DFT results

cubic zinc sulfide, (110) surface plane, 17.0 Å film | PET-OMAD-S (machine-learned potential) | surface energy 0.5 J/m2
tantalum niobium nitride (TaNbN2) (P-6, #174), P-on-N substitution (P_N) (next to 2 Nb and 3 Ta), 1 in 18 | r2SCAN | density of states within about 0.4 eV of the Fermi level 0.131 states/eV per atom
CoNiSi4 (C2/m), (100) surface, 18.5 Å film | r2SCAN | theoretical band gap 0.0 eV
CuZr2 (I4/mmm), (110) surface, 6.8 Å film | LDA | density of states within about 0.2 eV of the Fermi level 1.371 states/eV per atom
Ca-Eu compound CaEu (P-6m2, #187), (11-20) surface plane, 5.8 Å film | PBE | largest spin moment on one atom 7.163 μB
Sn2GeSeTe2 (P3m1, #156) | PBEsol | lattice constant a 4.270 Å | lattice constant c 10.58 Å
SnZr2SiO8 (I-4m2, #119), (100) surface plane, 10.2 Å film | PBE | mean distance to the nearest neighbour 1.857 Å | distance between the film's outermost nuclei 9.580 Å | shortest distance between two atoms 1.643 Å
tetragonal diplatinum silicide, Pd-on-Pt substitution (Pd_Pt), 1 in 16 | PBEsol | lattice constant a 3.927 Å | lattice constant c 5.927 Å | mean distance from the doped site to its 10 nearest neighbours 2.686 Å | change in volume per atom -0.091 %